Computed values

We ran r²SCAN-D4//ωB97X-D3(BJ) on an intermediate of the gas-phase ligand exchange Ru(acac)2(CO)2 + BH3 → RuH(acac)(CO)2 + BH2OC(CH3)(CHC(CH3)(O)) (singlet, with both the old and the new bonds; acac: acetylacetonate) (remark: not checked against measurements) and found that its enthalpy at 298 K relative to the separated reactants is -101.2 kJ/mol.
When the encounter complex of RuCl2(CO)2 and SiH2Cl2 en route to the oxidative-addition product RuH(SiHCl2)Cl2(CO)2 in the gas phase (singlet) is calculated with r²SCAN-D4//ωB97X-D3(BJ) (remark: not checked against measurements), the enthalpy at 298 K relative to the separated reactants is -51.9 kJ/mol.
We ran PW6B95-D3(BJ)//ωB97X-D3(BJ) on the exit-channel complex of the protolysis Nb(CH3O)5(g) + HCl(g) → Nb(CH3O)4Cl(g) + CH3OH(g) (singlet) (remark: not checked against measurements) and found that its enthalpy at 298 K relative to the separated reactants is -97.5 kJ/mol.
When the product complex of the gas-phase ligand exchange NiCl2 + Al(N(CH3)2)3 → Ni(N(CH3)2)Cl + Al(N(CH3)2)2Cl (triplet) is calculated with r²SCAN-D4//ωB97X-D3(BJ) (ωB97X-V for some structures) (remark: not checked against measurements), the enthalpy at 298 K relative to the separated reactants is -246.2 kJ/mol.
When the pre-reaction complex of the gas-phase protolysis Ga(CH3)(OH)2 + H2O → Ga(OH)3 + CH4 (singlet) is calculated with PBE0-D3(BJ)//ωB97X-D3(BJ) (remark: not checked against measurements), the enthalpy at 298 K relative to the separated reactants is -48.8 kJ/mol.
We ran r²SCAN-D4//ωB97X-D3(BJ) on an intermediate of the gas-phase protolysis W(NH2)3Cl2 + NH3 → W(NH2)4Cl + HCl (doublet, whose only reacting bonds are the old H-N and the new W-N, off the path) (remark: not checked against measurements; strong spin-orbit coupling is left out) and found that its enthalpy at 298 K relative to the separated reactants is 1.4 kJ/mol.
We ran ωB97M-V//ωB97X-D3(BJ) on the pre-reaction complex of the gas-phase protolysis Ru(OH)2Cl2 + H2O → Ru(OH)3Cl + HCl (singlet) (remark: not checked against measurements) and found that its enthalpy at 298 K relative to the separated reactants is -95.5 kJ/mol.
When the reactant complex of the gas-phase protolysis Ti(N(CH3)2)2Cl2 + N2H4 → Ti(N(CH3)2)(NH2NH)Cl2 + HN(CH3)2 (singlet) is calculated with PW6B95-D3(BJ)//ωB97X-D3(BJ) (remark: not checked against measurements), the enthalpy at 298 K relative to the separated reactants is -59.8 kJ/mol.